compound, space group, system, functional, remark, out-of-plane strain normal to (0001) [%]
hexagonal Hf₃Ti₂Ga₃, "P6₃/mcm, hexagonal", "(0001) biaxial strain, ε = +2.4%", r2SCAN, -, -1.183
CdHgSSe, P3m1, -1% biaxial strain in the (0001) plane, PBEsol, -, 0.907
trigonal W₃Mo₅N₈, "P3m1, trigonal", "(0001) biaxial strain, ε = +2%", PBE, -, -1.225
trigonal Si₆CGe₅, "P3m1, trigonal", "(0001) biaxial strain, ε = -3%", PBEsol, -, 1.366
AuCuSn2, P-6m2, -0.8% biaxial strain in the (0001) plane, PBE, -, 0.618
hexagonal Ag₃Sb, "P-6m2, hexagonal", "(0001) biaxial strain, ε = -2%", PBEsol, -, 1.861
hexagonal SiSn, "P6₃mc, hexagonal", "(0001) biaxial strain, ε = -0.5%", PBE, doubtful, 0.174
In2PSb, R-3m, +1% biaxial strain in the (0001) plane, PBEsol, -, -1.047